## ordered In₀.₅Ga₀.₅I₃ (space group C2, monoclinic), lattice parameters set to InGaAt₆ values
PET-MAD-S 1.6+D3(BJ) (machine-learned potential) results
lowest zone-center optical phonon frequency (negative if imaginary): 43.31 1/cm